Computed values

formula & space group & case & functional & result \\
\hline
MnFeCoPd & Pmm2 & on the lattice of MnFeCoNi & SCAN & net magnetic moment μ 0.02 Bohr magnetons per atom \\
Ti3VS8 & P2/m & on the lattice of Hf3VS8 & PBE+D3(BJ) & net magnetic moment μ 0.09 Bohr magnetons per atom \\
PdPtI4 & Pc & - & PBEsol & lattice constant a 6.770 Å; b-axis lattice constant 8.410 Å; lattice constant c 6.860 Å; D$_{calc}$ 7.144 g/cm3; mean nearest-neighbour (NN) spacing 2.602 Å; lattice parameter β (conventional cell) 105.6 ° \\
tetragonal Ni$_4$AgZn$_5$ & P4/mmm & uniaxial strain ∥ [110]: +0.75% & PET-OMat-S (machine-learned potential) & volume 12.9 Å³/atom \\